DFT results

Sc3In2GaN6 (P-3m1, trigonal), neutral N vacancy (next to 6 Sc), 36-atom cell, from the pure elements; DFT-PBEsol; formation energy E_f: 3.73 eV
MgSn2O3 (Pmmn), sheet, 2 layers; HSE06+D3; ionisation energy: 4.78 eV
BaIn2Sb (P4mm, tetragonal), neutral In vacancy, 32-atom cell, from the pure elements; PET-OMat-S (machine-learned potential); formation energy E_f: 0.51 eV
ZrAuAl (F-43m, cubic); r2SCAN+D3(BJ)-ATM; effective mass of electrons: 0.40 m_0
Ta6Mo (I4/mmm, tetragonal); DFT-r2SCAN; cell volume per atom: 17.7 Å^3/atom
K4Cu2SbBi (Amm2), Si substituting for Sb, 1 in 4; DFT-r2SCAN; substitution energy E_sub: 2.08 eV
IrCo4Ni3 (P3m1, trigonal); DFT-r2SCAN; lowest Γ-point phonon frequency excluding acoustic modes (imaginary reported as negative): 48.49 cm^-1
B2 CoFe (Pm-3m, cubic); r2SCAN+rVV10; density of states within about 0.4 eV of the Fermi energy: 0.418 states/eV per atom; degree of spin polarisation around EF: -36.53 %; largest single-site spin moment (m_max): 3.078 Bohr magnetons [lab value: ordered moment 2.8 μB (for Fe, ordered alloy, approximate, neutron diffraction and magnetization)]
SrCa4MgO6 (C2/m, monoclinic); rigid-ion Morse (force field); cell volume per atom: 13.5 Å^3/atom
CsTiSeS2 (P-1, triclinic); DFT-r2SCAN (remark: doubtful); effective mass of electrons: 1.31 m_0
La2Y2Al3Ga (P-4m2, tetragonal); DFT-HSE06; calculated E_gap: 0.00 eV
RhGaSb (F-43m, cubic), neutral Ga antisite on the Sb site, 24-atom cell; DFT-r2SCAN; avg. 1NN radial relaxation around the defect (+ outward, − inward): -0.033 Å; maximum atomic displacement in the host lattice: 0.080 Å
(110)-oriented CrFeSi surface (F-43m, cubic), 16.8 Å film; DFT-r2SCAN; surface energy σ: 3.00 J/m^2
(11-20)-oriented Co3Cu2Al2 surface (R3m, rhombohedral), 5.2 Å film; EAM (force field); surface energy σ: 1.63 J/m^2
Pt3Al (P4/mbm, tetragonal), substitutional As on the Al site, 1 in 8; r2SCAN+SOC; density of states within about 0.4 eV of the Fermi energy: 0.497 states/eV per atom
Ga2SeS, As substituting for S in a sheet, 1 in 8; DFT-PBEsol; E_vac − E_CBM: 5.40 eV